Simulation summary

crystal	space group	functional	spectral width of the hyperbolic regime [eV]	average interband contribution to Im(ε) in the 800–2500 nm range
tetragonal Au1 Nb4 Ta4	I4/mmm	r²SCAN	0.00	56
Rh2Bi3	R-3c	r²SCAN	0.00	49
tetragonal Co1 Pd7	I4/mmm	r²SCAN	0.00	53
orthorhombic Mo6 Nb2 Ta1 W3	Immm	r²SCAN	0.00	35
Ca2Pd3CuAs4	P-4m2	r²SCAN	0.00	39
monoclinic Au1 Mg8 Pd2	C2/m	r²SCAN	0.00	43
hexagonal B1 Gd1 Ni4	P6/mmm	r²SCAN	0.00	46
tetragonal Ag1 Al3 Au4 Ca2	P-4m2	r²SCAN	0.00	40
ScTe3	Cmcm	r2SCAN+rVV10	1.35	18
rhombohedral Al3 Rh4 Y1	R-3m	r²SCAN	0.00	28
YHfPd2	P4/mmm	r²SCAN	0.00	23
Ba4Mg3Zn	P4/mmm	r²SCAN	0.00	22
SrAu3Zn	I4mm	r²SCAN	0.00	30
tetragonal La1 Sr2 Y1	P4mm	r²SCAN	0.00	34
tetragonal Pt1 Sr1 Zn1	P4/nmm	r²SCAN	0.00	28
YRh4P2	P42/mnm	r²SCAN	0.00	37